Q: What does r2SCAN+rVV10 give for InMe3 adsorbed on amorphous Si3N4 with 4.3 F and 4.3 NH per nm² (molecularly adsorbed at 0.86 per nm²) (remark: one small patch, and a learned potential made the glass; the surface is metastable, as it has a lower form)?
A: The shortest In(adsorbate)-N(surface) bond length is 2.62 Å and the largest change in In-C bond length on adsorption is 0.042 Å.